With GGA-PBEsol, we obtain for YZrF6 (Fm-3m) (+1.5% strain along the [110] axis, no transverse cell relaxation) a density of states N(E) averaged over approximately EF ± 0.2 eV of 0.876 states/eV per atom, a ΔE vs. the undeformed cell of 1.651 meV/atom and a longitudinal stress in uniaxial tension (+) or compression (−) of 1.747 GPa. Calculations on V6Mo (R-3) (+3% biaxial (0001) strain at constant perpendicular cell length) with HSE06 hybrid DFT yield a density of states N(E) averaged over approximately EF ± 0.2 eV of 1.076 states/eV per atom, a ΔE vs. the undeformed cell of 31.41 meV/atom and a ⟨σ∥⟩ (tension positive) of 11.63 GPa. Calculations on TaNb3Mn2 (Fmm2) with r2SCAN meta-GGA yield a volume per atom of 16.3 Å³/atom. With r2SCAN meta-GGA, we obtain for Ag2CdSnSTe3 (Cm) (under uniaxial strain of -3% in the [010] direction) a cell parameter a of 8.784 angstrom, a cell length b of 8.701 angstrom, a unit-cell edge length c of 7.796 angstrom, a density of 5.767 g/cm3, an average nearest-neighbor distance of 2.613 angstrom and a minimum distance from S to its nearest neighbors of 2.466 angstrom. Calculations on CsRb2KH4 (P4/mmm) with r2SCAN meta-GGA yield a density of 2.596 g/cm3, an average nearest-neighbor distance of 3.024 angstrom, a cell parameter a of 6.058 angstrom, a unit-cell edge length c of 6.048 angstrom, an average nearest-neighbor distance around Rb (CN = 6) of 3.027 angstrom and an average nearest-neighbor distance around Cs (CN = 6) of 3.027 angstrom. Calculations on cubic perovskite CsYbCl3 (under uniaxial strain of +1.6% in the [110] direction) with HSE06 hybrid DFT yield a computed bandgap of 3.14 eV. Calculations on RbKAg2Se2 (P4mm) with GGA-PBEsol yield a volume per atom of 26.2 Å³/atom. Calculations on MgSi2 (R-3m) with HSE06 hybrid DFT (remark: doubtful: it includes the strain energy of another functional's geometry) yield a formation energy from the elements of 0.05 eV per atom.